Simulation summary

According to PBE0-D3(BJ)//ωB97X-D3(BJ), the gas-phase dissociative ionization e⁻ + nPrCOOH → CH3CH2CHC(O)OH + H⁺ + 2 e⁻ (parent molecule: butyric acid) has a 0 K thermochemical threshold energy of 17.42 eV.